Computed values

* Co3Cu2 in C2/m, +1.6% (100) biaxial strain, out-of-plane dimension fixed: MACE-MPA-0 (machine-learned potential) energy relative to the unstrained cell 6.335 meV/atom, mean in-plane stress, positive in tension 5.347 GPa
* CdZnSeTe in Pmm2, (001)-plane biaxial strain: -2%: rev-vdW-DF2 energy relative to the unstrained cell 3.642 meV/atom, mean in-plane stress, positive in tension -1.024 GPa
* Hf3ZrO8 in Amm2, +1.6% uniaxial deformation along [100]: PET-OMat-S (machine-learned potential) energy relative to the unstrained cell 1.939 meV/atom, uniaxial stress, positive in tension 3.463 GPa
* NaLaTi2O6 in I-42m, (001)-plane biaxial strain: -1.2%: PBEsol energy relative to the unstrained cell 3.606 meV/atom, mean in-plane stress, positive in tension -3.974 GPa
* Bi2Sb2S3Te3 in Cm, -1.5% uniaxial strain along [010]: PBE+D3(BJ) energy relative to the unstrained cell 1.277 meV/atom, uniaxial stress, positive in tension -0.945 GPa
* Mo3TlTe3 in P6_3/m, ε = -2.4% along [0001], all other strain components zero: PBEsol energy relative to the unstrained cell 9.719 meV/atom, uniaxial stress, positive in tension -5.128 GPa
* BiSbS3 in R3m, +1.5% uniaxial deformation along [1-100]: MACE-MPA-0+D3(BJ) (machine-learned potential) energy relative to the unstrained cell 0.861 meV/atom, uniaxial stress, positive in tension 0.741 GPa
* 6H-ZnS in P63mc, -4.5% biaxial strain in the (0001) plane: Stillinger-Weber (force field) energy relative to the unstrained cell 49.50 meV/atom, mean in-plane stress, positive in tension -11.81 GPa
* InNbC2 in P6_3mc, (11-20)-plane biaxial strain: +1.2%: PBEsol energy relative to the unstrained cell 2.911 meV/atom, mean in-plane stress, positive in tension 2.669 GPa
* GeSi5N8 in Pm, ε = -2.25% along [001], all other strain components zero: PBE (remark: doubtful) energy relative to the unstrained cell 6.896 meV/atom
* HfZrO4 in P-4m2, -3% uniaxial strain along [001], other dimensions held: PBEsol energy relative to the unstrained cell 11.73 meV/atom, uniaxial stress, positive in tension -11.64 GPa
* NbW6 in C2/m, +3% biaxial strain in the (001) plane, other dimensions held: PBE (remark: doubtful) energy relative to the unstrained cell 54.44 meV/atom
* Na2Si2O5 in Ccc2, +1% (001) biaxial strain, out-of-plane dimension fixed: r2SCAN energy relative to the unstrained cell 1.454 meV/atom, mean in-plane stress, positive in tension 1.825 GPa
* Al4P3As in P-4m2, (001)-plane biaxial strain: +2.25%: GFN1-xTB (tight binding) energy relative to the unstrained cell 6.181 meV/atom, mean in-plane stress, positive in tension 1.997 GPa
* tetragonal SrSnO3 in I4/mcm, +3% biaxial strain in the (100) plane, other dimensions held: SevenNet-l3i5 (machine-learned potential) energy relative to the unstrained cell 24.62 meV/atom, mean in-plane stress, positive in tension 8.911 GPa
* W3Mo2N5 in Amm2, +1.6% (100) biaxial strain, out-of-plane dimension fixed: PBEsol (remark: doubtful) energy relative to the unstrained cell 12.44 meV/atom
* SrMnSbF in P4/nmm, (001)-plane biaxial strain: +1.5%: PET-OMat-S (machine-learned potential) (remark: doubtful: it relaxed to a cell whose proportions differ from the given one's by over 8%) energy relative to the unstrained cell 3.373 meV/atom, mean in-plane stress, positive in tension 1.393 GPa
* Ge5Si9 in R3m, (10-10)-plane biaxial strain: -1.5%: MACE-MPA-0 (machine-learned potential) energy relative to the unstrained cell 4.980 meV/atom, mean in-plane stress, positive in tension -2.529 GPa
* Mg2PCl in R3m, +2.4% (0001) biaxial strain, out-of-plane dimension fixed: MACE-MPA-0 (machine-learned potential) energy relative to the unstrained cell 9.125 meV/atom, mean in-plane stress, positive in tension 2.301 GPa
* TiSi in Cmmm, -2.4% uniaxial deformation along [001]: PET-MAD-S 1.6 (machine-learned potential) energy relative to the unstrained cell 5.461 meV/atom, uniaxial stress, positive in tension -5.078 GPa
* ZnTe in P6422, +2.25% biaxial strain in the (0001) plane, other dimensions held: r2SCAN energy relative to the unstrained cell 8.104 meV/atom, mean in-plane stress, positive in tension 2.472 GPa
* zinc-blende SiGe in F-43m, +2.4% (110) biaxial strain, out-of-plane dimension fixed: LDA energy relative to the unstrained cell 15.21 meV/atom, mean in-plane stress, positive in tension 4.689 GPa
* Ga2AlSb3 in P3m1, +2% (10-10) biaxial strain, out-of-plane dimension fixed: r2SCAN energy relative to the unstrained cell 9.285 meV/atom, mean in-plane stress, positive in tension 2.446 GPa
* GaAlAs2 in P3m1, +3.6% (0001) biaxial strain, out-of-plane dimension fixed: CHGNet 0.3.0 (machine-learned potential) energy relative to the unstrained cell 19.36 meV/atom, mean in-plane stress, positive in tension 3.176 GPa